Calculated properties

When interstitial N next to interstitial N in diamond cubic Si [Fd-3m] (charge 0, atom: Si with 4 Si at 2.31 to 2.36 Å, 3.3 Å from the defect) is calculated with r2SCAN ΔSCF (remark: such values missed their lab check; one k-point can split like atoms by about 0.3 eV; the frozen core may make Si's shifts 10 to 20% too large), the Si 2p core-level shift relative to the perfect crystal is -0.22 eV, the initial-state contribution to the Si 2p core-level shift relative to the perfect crystal is -0.25 eV and the ΔEB(Si 2p) due to final-state effects (vs. the pristine host) is 0.03 eV.

We ran LAK on r2SCAN geometries on an O atom (bonded to 1 In and 2 Ga; 2.71 Å from the defect) at an O vacancy (charge 0; the missing O was bonded to 1 In, 1 Ga and 1 Zn; nearest metals Zn at 1.6 Å, Ga at 1.8 Å, In at 2.5 Å, Zn at 2.6 Å and In at 3.1 Å) in amorphous InGaZnO4 with a low mass density of 5.24 g cm⁻³ (remark: such values missed their lab check; a learned potential made the glass) and found that its ¹⁷O quadrupole coupling C_Q (eQV_zz/h) is 5.15 MHz.

When a free-standing (001) film of 6 cation layers cut from non-polar orthorhombic (Pbcn) ZrO2 (indexed on a 5.0 × 5.6 × 5.2 Å cell, with 1 H2O taken up on each face per 28 Å² cell) is calculated with one-shot HSE06 on r2SCAN+rVV10 orbitals and geometries (remark: the same calculation in r2SCAN+rVV10 missed its lab check; the Pbcn crystal isn't quite a minimum; it may have no barrier to the lower form; rough, as the bare film leaves this phase; only metastable), the total-energy change on adsorption per H2O added to the pristine slab (negative if stabilizing) is -1.262 eV.

We ran r2SCAN + Landauer transport on the asymmetric 52.2° grain boundary (5 -11 3)/(-5 -9 7) (Σ31) in fluorite CoSi2 (remark: this method missed its lab check on pure metals' clean boundaries; may depend on the cell's size) and found that its area-normalized resistance is 2.23 fΩ m², its R̄ (incident from (5 -11 3) grain) is 64.1 %, its R̄ (incident from (-5 -9 7) grain) is 64.8 % and its ballistic Landauer conductance per unit area is 0.2889 ×10¹⁵ S/m².

We ran r²SCAN on an O atom (bonded to 2 Ga and 1 Zn; 2.01 Å from the defect) at interstitial H (charge +1; as a hydroxyl; nearest metals Zn at 2.3 Å, Ga at 2.4 Å, Ga at 2.8 Å, Zn at 3.0 Å and Zn at 3.1 Å) in amorphous Ga-Zn oxide (Ga:Zn = 1:2) (remark: not checked against measurements; a learned potential made the glass; includes a lasting rearrangement of the glass; without the cell's charged background, about 0.2 eV higher per unit of positive charge; with the core hole its sign may differ) and found that its initial-state oxygen 1s core-electron binding energy minus its mean value in the film without defects is 0.11 eV and its defect-induced initial-state shift in the O 1s binding energy of the same atom is 0.28 eV.

We ran LAK on r2SCAN geometries on an O atom (bonded to 3 Ga at 1.84 to 1.94 Å) (the higher in coupling of 2 such) in glassy Ga2O3 (no defects, quench #4) (remark: such values missed their lab check; a learned potential made the glass) and found that its ¹⁷O quadrupole coupling C_Q (eQV_zz/h) is 5.34 MHz.

When AlAu [P21/m, No. 11] (angle between the a and c axes of 92°) is calculated with RPBE (remark: not checked against measurements), the Schottky formation energy per f.u. (isolated vacancies) is 1.32 eV, the exchange antisite (AB + BA) formation energy, defects far apart is 1.72 eV, the EFP(Au) for a non-interacting vacancy and interstitial is 2.29 eV and the EFP(Al) for a non-interacting vacancy and interstitial is 2.38 eV.

We ran r2SCAN+rVV10 on wurtzite GaN with Sc on 25% of the cation sites ((0001) film at +2% biaxial strain, one quasi-random Ga36Sc12N48 cell) (remark: not checked against measurements) and found that its kt^2 is 13.6 %.

We ran dielectric-dependent range-separated hybrid r2SCAN on Te_ad on free-standing ML 2H-WS2 (remark: such values missed their lab check) and found that its transition level ε(1+/0) measured from the VBM is 0.17 eV, its transition level ε(1+/0) measured down from the CBM is 2.76 eV and its absolute (+1/0) transition level (vacuum level = 0) is -6.26 eV.

We ran r²SCAN on the Ba_Hf–C_O complex in baddeleyite-type hafnium oxide (charge +2, at a 3-fold site of O, C1 symmetry, local vibrational mode: the 2nd highest of 3, mainly a stretch of O-C) (remark: its lab check passed, but had no case like this; the structure may be metastable in r2SCAN) and found that its harmonic vibrational frequency shift on substituting ¹³C for the defect's ¹²C is -30.8 1/cm and its Δω_harm (¹⁶O → ¹⁸O at an O site 1.33 Å from the defect C) is -18.4 1/cm.

When Sb on Al's site in alpha-Al2O3 [R-3c] (charge +1, spin 1/2, about C3 symmetry, nucleus: Al with 6 O at 1.83 to 2.00 Å, 3.47 Å from the atom with the most spin, mean of 3 alike) is calculated with DD-PBE0 on HSE06 geometries (remark: this charge is never the stable one; the isotropic part lacks core polarization), the isotropic hyperfine parameter a for ²⁷Al is -2.27 MHz and the axial hyperfine coupling constant b of ²⁷Al with A∥ = a + 2b is 0.49 MHz.

When the reaction Hf(NMe2)4 → C8H23HfN4* + H* (by C-H scission; Hf(NMe2)4 = tetrakis(dimethylamido)hafnium) at a full inhibitor layer of butylamine (bound by BuNH2 → C4H10N* + ½ H2; 2.5 per nm²), less one molecule per cell, on bare (0001) face of ruthenium (simulation cell cross-section 1.57 nm²) is calculated with r2SCAN+rVV10 (remark: not checked against measurements), the transition-state energy relative to the separated reactants is -1.51 eV, the energy barrier with respect to the adsorbed state is 0.39 eV, the ΔETS, inhibited minus uninhibited surface, each at its best site is 2.07 eV and the ΔE_rxn (separated reactants → adsorbed products) is -2.52 eV.

When a Ga atom (bonded to 4 O; 3.18 Å from the defect) at interstitial H (charge -1; as a hydroxyl; nearest metals Ga at 2.7 Å, Zn at 2.7 Å, In at 2.9 Å, In at 2.9 Å and In at 3.1 Å) in amorphous In-Ga-Zn oxide (In:Ga:Zn = 2:2:1) is calculated with r²SCAN (remark: not checked against measurements; a learned potential made the glass; metals trap two of the electrons, and in HSE06 such forms are almost never as stable as charge +1; without the cell's charged background, about 0.2 eV higher per unit of positive charge; with the core hole its sign may differ), the initial-state gallium 1s core-electron binding energy minus its mean value in the film without defects is -0.03 eV and the defect-induced initial-state shift in the Ga 1s binding energy of the same atom is 0.12 eV.

We ran HSE06 on r2SCAN geometries (VASP) on Na occupying an interstitial site at the (4,4)-type quadruple Shockley SF parallel to (0001) in silicon carbide (SiC) [P63mc, No. 186] (4H stacking, Zhdanov indices ordered towards the Si face, total charge +1 e) (remark: not checked against measurements; uncertain by about 0.01 eV from the potential step across the fault) and found that its energy of segregation from the guest's lower-energy side of the polar fault to its preferred site within or next to the fault (negative when bound) is 0.126 eV.

We ran r2SCAN with a full core hole on the mean spectrum of 8 random O atoms in amorphous mixed oxide of indium, gallium and zinc in the atomic proportions 1:3:6 (melt-quench model no. 4, without defects, 1 eV smearing, energy calibration from the experimental ZnO peak position) (remark: such values missed their lab check; a learned potential made the glass) and found that its rising-edge energy at 0.25 Mb in the O K-edge absorption spectrum is 532.19 eV, its absorption-weighted mean photon energy ⟨E⟩ at the O K edge from 528 to 548 eV is 538.58 eV and its oxygen K-shell absorption peak energy Ep (only peak) is 535.4 eV.

When the gas-phase dissociative electron attachment e⁻ + Zn(OH)(dmap) → Zn(OH)⁻ + dmap (dmap: 1-dimethylamino-2-propoxo) is calculated with r2SCAN-D4//ωB97X-D3(BJ) (remark: not checked against measurements), the thermochemical reaction threshold ΔE(0 K) is 2.42 eV.

We ran ωB97M-V//ωB97X-D3(BJ) on the gas-phase formation of Ta(HCOO)Br4 and HBr from TaBr5 and HCOOH by protonolysis (remark: this method missed its lab check on activation energies) and found that its enthalpy of the singlet transition state relative to the separated reactants at 298 K is -9.6 kJ mol⁻¹.

When the gas-phase dissociative ionization e⁻ + Rh(acac)(CO) → Rh(acac) + CO⁺ + 2 e⁻ (acac: acetylacetonato) is calculated with ωB97M-V//ωB97X-D3(BJ) (remark: not checked against measurements; a ground state's spin is unsure; spin-contaminated), the thermochemical reaction threshold ΔE(0 K) is 16.22 eV.

When the surface reaction CHNH* → HCN* + H* on the Si-terminated PtSi(011) surface (axes b < a < c) is calculated with harmonic transition-state theory on rev-vdW-DF2 (remark: this method missed its lab check on barriers), the log10 of the rate constant of the forward reaction in s⁻¹ at 200 °C is 0.7, the log10 of the rate constant of the forward reaction in s⁻¹ at 300 °C is 3.1, the log10 of the rate constant of the forward reaction in s⁻¹ at 400 °C is 4.8 and the log10 kb (s⁻¹ per site, unit coverages) at 300 °C is 1.7.

We ran LAK on r2SCAN geometries on an O atom (neighbours Ga at 1.87 Å (which has 4 O), Ga at 1.97 Å (5 O), In at 2.11 Å (3 O); 3.3 Å from the defect) at an O vacancy holding one H (charge 0; as H on metal; the missing O was bonded to 3 Ga; nearest metals Ga at 1.8 Å, In at 2.0 Å, Ga at 2.7 Å, Ga at 3.3 Å and Ga at 3.4 Å) in a-In-Ga-O (cation ratio In:Ga = 1:1) (remark: a learned potential made the glass; this form is never the stable one in HSE06) and found that its l = 0 component of the spin population in the atom's PAW augmentation sphere is 0.003 electrons and its spin-up minus spin-down p occupancy of the atom's PAW sphere is 0.058 electrons.

When electron-impact cracking of ZrOI2 gas to ZrI2⁺ + O + 2e⁻ is calculated with CCSD(T)//ωB97X-D3(BJ) (remark: not checked against measurements), the thermochemical reaction threshold ΔE(0 K) is 14.75 eV.

When the gas-phase ion-pair dissociation e⁻ + MnOF → MnO⁺ + F⁻ + e⁻ is calculated with CCSD(T)//ωB97X-D3(BJ) (remark: not checked against measurements), the thermochemical reaction threshold ΔE(0 K) is 10.19 eV.

When a single C atom adsorbed on clean TiN(111) with Ti as the outermost layer is calculated with transition-state theory on RPBE with rev-vdW-DF2's prefactor (remark: the same calculation in r2SCAN+rVV10 missed its lab check on barriers; the program warned about an electronic state; the slab's magnetism may be an artefact), the k_hop per path along the easiest direction (T = 25 °C) is 0.0035 s⁻¹, the k_hop per path along the easiest direction (T = 100 °C) is 4.6 s⁻¹, the k_hop per path along the easiest direction (T = 250 °C) is 17000 s⁻¹ and the k_hop per path along the easiest direction (T = 400 °C) is 1.6e+06 s⁻¹.

When Pb3RuLa5 [P63/mcm, No. 193] (r²SCAN geometry) is calculated with PBEsol + Boltzmann transport with a constant mean free path (remark: the same calculation in r2SCAN missed its lab check; the mean Hall coefficient's sign depends on the scattering that is assumed; so anisotropic that a polycrystal's value can lie far from the mean), the Hall carrier density at 295 K from the absolute value of the average Hall coefficient is 1.33 ×10²² cm⁻³ and the Hall-effect mobility at 295 K per nm of carrier mean free path is 1.32 cm²/(V s).

We ran HSE06 on r2SCAN geometries on an O atom (bonded to 1 Ga and 2 Zn; 3.34 Å from the defect) at an O vacancy holding two H (charge +2; as one H on metal and a hydroxyl; the missing O was bonded to 2 In and 2 Zn; nearest metals In at 2.0 Å, Zn at 2.5 Å, In at 2.8 Å, Zn at 3.1 Å and Zn at 3.5 Å) in amorphous mixed oxide of indium, gallium and zinc in the atomic proportions 1:1:2 (remark: such values missed their lab check; a learned potential made the glass) and found that its ¹⁷O quadrupole coupling C_Q (eQV_zz/h) is 5.26 MHz.

We ran r2SCAN+rVV10 on a lone Ag adatom at a step of Cu(100) whose edge runs along a close-packed row and found that its nearest-neighbor Cu distance at the step foot is 2.59 Å, its qB at the foot of the step is -0.05 e and its magnitude of the Hirshfeld spin moment at the step's foot is 0.00 μ_B.

When a C atom (in CH2O2; bonded to H and 2 O, and to C of the surface) of reacted HCOOH (turned into C2H5O2 (with CH3 from the slab, on Si)) on amorphous SiO2 with 4.1 Si-CH3 per nm² (coverage 0.69 per nm²) is calculated with HSE06 ΔSCF on r2SCAN+rVV10 geometries (remark: not checked against measurements; one small patch, and a learned potential made the glass; other products may be lower), the C 1s core-electron binding energy shift (ΔCEBE) from C attached to H and 2 O in gaseous HCOOH is -2.58 eV.

When Mn on Al's site at the intrinsic stacking fault on (111) in Al [Fm-3m] is calculated with r²SCAN, the magnetic moment of Mn at the site nearest the fault plane is 3.33 μ_B and the magnetic moment of Mn far from the fault is 3.28 μ_B.

When an inhibitor layer of butanal (bound by butanal → C4H7O* + ½ H2) on bare (0001) face of cobalt (simulation cell cross-section 1.47 nm²) is calculated with RPBE//r2SCAN+rVV10 (remark: r2SCAN+rVV10 missed its lab check on layers' densities and losses), the saturation coverage, until sites run out or further molecules gain over 0.6 eV less than the first is 4.8 molecules per nm².

When the gas-phase dissociative ionization e⁻ + TiCpCl2 → TiCpCl⁺ + Cl + 2 e⁻ is calculated with r2SCAN-D4//ωB97X-D3(BJ) (remark: not checked against measurements), the thermochemical reaction threshold ΔE(0 K) is 11.32 eV.

When the gas-phase dissociative electron attachment e⁻ + GeMe3(SiH3) → GeMe3⁻ + SiH3 is calculated with ωB97M-V//ωB97X-D3(BJ) (remark: not checked against measurements), the thermochemical reaction threshold ΔE(0 K) is 1.93 eV.

We ran LAK on r2SCAN geometries on an O atom (bonded to 3 In at 2.08 to 2.17 Å) in amorphous mixed oxide of indium, gallium and zinc in the atomic proportions 3:1:1 (no defects, quench #3) (remark: such values missed their lab check; a learned potential made the glass) and found that its ¹⁷O quadrupole coupling C_Q (eQV_zz/h) is -3.86 MHz.